Compound; Symmetry; System; Method; Remark; Result
WAs2; C2/m; +2.4% biaxial strain in the (010) plane, other dimensions held; PET-OMat-S (machine-learned potential); -; "strain-induced change in total energy 20.47 meV/atom; mean in-plane stress (negative in compression) 7.362 GPa"
Li2O; P42/mnm; -3.6% biaxial strain in the (110) plane, other dimensions held; r2SCAN+D3(BJ)-ATM; -; "strain-induced change in total energy 18.20 meV/atom; mean in-plane stress (negative in compression) -9.626 GPa"
CaGe3S4; Pm; +1.2% biaxial strain in the (010) plane; LDA; doubtful: the cells may differ in a second way, such as a distortion that only some of them made, so their differences needn't come from the stated change; strain-induced change in total energy -2.983 meV/atom
L12 Co3Ti; #221; +1.2% biaxial strain in the (110) plane; MEAM (force field); -; "strain-induced change in total energy 3.638 meV/atom; mean in-plane stress (negative in compression) 4.094 GPa"
SnPb5S5Se; #156; +1.2% biaxial strain in the (0001) plane; r2SCAN; -; "strain-induced change in total energy 1.890 meV/atom; mean in-plane stress (negative in compression) 0.947 GPa"
Pd2Ti; #139; +3% uniaxial strain along [100]; LDA; doubtful; strain-induced change in total energy -6.961 meV/atom
Hg2ZnCdSTe3; #38; -2.4% biaxial strain in the (001) plane, other dimensions held; Stillinger-Weber (force field); -; "strain-induced change in total energy 11.69 meV/atom; mean in-plane stress (negative in compression) -2.727 GPa"
ZnCd2SeTe2; #119; +1.2% shear strain between [001] and [100]; r2SCAN+D3(BJ)-ATM; -; "strain-induced change in total energy 0.327 meV/atom; shearing stress (τ) 0.287 GPa"
SnCeO4; #123; -4.5% biaxial strain in the (001) plane, other dimensions held; SevenNet-l3i5 (machine-learned potential); -; "strain-induced change in total energy 81.44 meV/atom; mean in-plane stress (negative in compression) -24.88 GPa"
Na2KP; #59; +1.5% biaxial strain in the (001) plane, other dimensions held; PBEsol; -; "strain-induced change in total energy 1.790 meV/atom; mean in-plane stress (negative in compression) 0.672 GPa"
zinc blende MgTe; -; +0.8% biaxial strain in the (001) plane; r2SCAN; -; "strain-induced change in total energy 0.501 meV/atom; mean in-plane stress (negative in compression) 0.299 GPa"
HgSe; #62; -2.25% biaxial strain in the (100) plane, other dimensions held; r2SCAN+D3(BJ); doubtful; strain-induced change in total energy 7.038 meV/atom